Simulation summary

compound  symmetry  functional  remark  energy relative to the composition-weighted average of Bi2WO6 and Sb2WO6 in their C2/m forms [meV/atom]
Bi3SbW2O12  Cm, #8  DFT-HSE06  doubtful: it includes the strain energy of another functional's geometry  3.446